Simulation summary

We ran DFT-LDA on rhombohedral CuCrS2 (#160) and found that its magnetic moment is 0.75 Bohr magnetons per atom.